First-principles data

| formula | space group | measured | functional | remark | heat of formation [eV/atom] |
|---|---|---|---|---|---|
| Sc3SnTe2 | Immm | - | N12 | - | -0.9 |
| CdSnO3 | P2_1/m | - | r2SCAN meta-GGA | - | -1.5 |
| Sc2NiBi | Amm2 | - | DFT-LDA | - | -0.5 |
| K2CaCdSb2 | P-4m2 | - | AM05 | - | -0.6 |
| RbO4Cl | I-42m | RbO4Cl (Pnma): formation enthalpy = -435 kJ/mol (298 K) | MS2 | - | -0.7 |
| Th2As2Se | P-3m1 | - | LDA+SOC | - | -1.2 |
| Sr4ZnCdAs4 | Cm | - | PET-OMat-S (machine-learned potential) | - | -1.0 |
| Cd4MgBeSe5Te | Cm | - | AM05 | doubtful: it includes the strain energy of another functional's geometry | -0.6 |
| Ni6Ga4AlSi | I4/mmm | - | MACE-MPA-0 (machine-learned potential) | - | -0.4 |
| Ti4WIn3 | P4/mmm | - | HSE06 hybrid DFT | doubtful: it includes the strain energy of another functional's geometry | -0.2 |
| Ge2Si | Imma | - | DFT (PBEsol) | - | 0.0 |
| CdHg4S4Se | R3m | - | r2SCAN meta-GGA | - | -0.3 |
| CaCdAsCl | R-3m | - | r2SCAN meta-GGA | doubtful: it includes the strain energy of another functional's geometry | -1.5 |
| GaTaO4 | Cmmm | - | r2SCAN meta-GGA | - | -2.7 |
| BeMgCd2Te4 | Cm | - | r2SCAN-L | - | -0.6 |
| La2YTl3Se6 | C2/m | - | SevenNet-l3i5 (machine-learned potential) | - | -1.4 |
| TiSiO4 | I-4m2 | - | DFT (PBEsol) | - | -3.0 |
| Rb2SrCd2S4 | C2/m | - | r2SCAN meta-GGA | - | -1.4 |
| Pb2GeTe2F2 | P-4m2 | - | HSE06 hybrid DFT | - | -1.0 |
| SrLaAgGe | F-43m | - | r2SCAN-L | - | -0.5 |
| Li2TlBiO4 | I-42m | - | DFT (PBEsol) | - | -1.3 |
| Be2Mg2STe3 | P-4m2 | - | r2SCAN meta-GGA | - | -0.8 |
| Mg2Sb3As | C2 | - | optB86b-vdW | - | -0.2 |
| RbNaBr2 | R-3m | - | r2SCAN+SOC | - | -2.0 |